Formula & Symmetry & System & Functional & Remark & Interstitial O–vacancy binding energy without zero-point correction (positive = attractive) [eV] & Zero-point-corrected vacancy binding energy E$_{bind}$ of interstitial O (ZPE from r2SCAN, positive when binding is favorable) [eV] \\
\hline
nickel disilicide & Fm$\bar{3}$m & O bound to the Si vacancy, O next to 1 Si and 2 Ni & r2SCAN+rVV10 on rescaled r2SCAN geometries & not checked against measurements & 0.27 & 0.30 \\